According to r2SCAN+SOC, the (110) surface of Mg4ZnIn5 (P4/mmm) (8.9 Å film) (remark: doubtful: it includes the strain energy of another functional's geometry) has an E_surf of 0.62 J/m^2.
At the HSE06 level, PdAuIn4 (1 0 1) (P4/mmm) (11.1 Å film) (remark: doubtful: it includes the strain energy of another functional's geometry) shows an E_surf of 0.77 J/m^2.
At the SCAN level, magnesium cyanamide (11-20) (R-3m) (4.9 Å film) (remark: doubtful: it includes the strain energy of another functional's geometry) shows an E_surf of 0.87 J/m^2.
At the GGA-PBEsol level, InGa3BP5 (11-20) (R3m) (5.7 Å film) (remark: doubtful: the cells may differ in a second way, such as a distortion that only some of them made, so their differences needn't come from the stated change) shows an E_surf of 0.63 J/m^2.
At the SevenNet-0+D3(BJ) (machine-learned potential) level, NiAs-type barium oxide (10-10) (P63/mmc) (6.5 Å film) shows an E_surf of 0.66 J/m^2.
At the GGA-PBEsol level, TaIrSi (0 0 1) (Pnma) (7.3 Å film) shows an E_surf of 3.09 J/m^2.
According to AM05, Pd7SnP2 (1 1 0) (Fmmm) (5.9 Å film) (remark: doubtful: it includes the strain energy of another functional's geometry) has an E_surf of 1.34 J/m^2.
According to PBEsol+SOC, BaSr2CrF8 (1 1 0) (P-1) (3.5 Å film) (remark: doubtful: it includes the strain energy of another functional's geometry) has an E_surf of 0.33 J/m^2.